Calculated properties

We ran r²SCAN on NdZnTl in P63/mmc and found that its ε_2 at 3 eV excluding the intraband (Drude) term is 14 and its ε_2 at 5 eV excluding the intraband (Drude) term is 8.6.
We ran r²SCAN on BaNi2Si in Pmmn and found that its ε_2 at 0.5 eV excluding the intraband (Drude) term is 15, its ε_2 at 0.75 eV excluding the intraband (Drude) term is 19, its ε_2 at 1 eV excluding the intraband (Drude) term is 24, its ε_2 at 1.25 eV excluding the intraband (Drude) term is 23, its ε_2 at 1.5 eV excluding the intraband (Drude) term is 20 and its ε_2 at 2 eV excluding the intraband (Drude) term is 16.
We ran r²SCAN on Nb3IrPt2 in P4/mmm and found that its ε_2 at 0.5 eV excluding the intraband (Drude) term is 54, its ε_2 at 0.75 eV excluding the intraband (Drude) term is 40, its ε_2 at 1 eV excluding the intraband (Drude) term is 32, its ε_2 at 1.25 eV excluding the intraband (Drude) term is 32, its ε_2 at 1.5 eV excluding the intraband (Drude) term is 34 and its ε_2 at 2 eV excluding the intraband (Drude) term is 31.
We ran r²SCAN on CoInAs in No. 31 and found that its ε_2 at 0.5 eV excluding the intraband (Drude) term is 18, its ε_2 at 0.75 eV excluding the intraband (Drude) term is 16, its ε_2 at 1 eV excluding the intraband (Drude) term is 26, its ε_2 at 1.25 eV excluding the intraband (Drude) term is 23, its ε_2 at 1.5 eV excluding the intraband (Drude) term is 24 and its ε_2 at 2 eV excluding the intraband (Drude) term is 26.
We ran r²SCAN on Sc5Pt9Si7 in No. 174 and found that its ε_2 at 0.5 eV excluding the intraband (Drude) term is 21, its ε_2 at 0.75 eV excluding the intraband (Drude) term is 16, its ε_2 at 1 eV excluding the intraband (Drude) term is 16, its ε_2 at 1.25 eV excluding the intraband (Drude) term is 23, its ε_2 at 1.5 eV excluding the intraband (Drude) term is 22 and its ε_2 at 2 eV excluding the intraband (Drude) term is 24.
When ordered Hf0.5Zr0.5PtCuIn in No. 115 is calculated with r²SCAN, the ε_2 at 3 eV excluding the intraband (Drude) term is 15 and the ε_2 at 5 eV excluding the intraband (Drude) term is 14.
We ran r²SCAN on Nb3V8W in P3m1 and found that its ε_2 at 0.5 eV excluding the intraband (Drude) term is 63, its ε_2 at 0.75 eV excluding the intraband (Drude) term is 50, its ε_2 at 1 eV excluding the intraband (Drude) term is 52, its ε_2 at 1.25 eV excluding the intraband (Drude) term is 46, its ε_2 at 1.5 eV excluding the intraband (Drude) term is 45 and its ε_2 at 2 eV excluding the intraband (Drude) term is 39.
When Ba2Sr2Zn3 in No. 166 is calculated with r²SCAN, the ε_2 at 0.5 eV excluding the intraband (Drude) term is 75, the ε_2 at 0.75 eV excluding the intraband (Drude) term is 43, the ε_2 at 1 eV excluding the intraband (Drude) term is 26, the ε_2 at 1.25 eV excluding the intraband (Drude) term is 17, the ε_2 at 1.5 eV excluding the intraband (Drude) term is 12 and the ε_2 at 2 eV excluding the intraband (Drude) term is 9.6.